Calculated properties

wurtzite AlN, complex of the hydrogen interstitial and a germanium dopant on an aluminum site, defect charge 0, Cs point symmetry by PBEsol at r2SCAN's lattice => H–Ge bond length at the defect 1.723 Å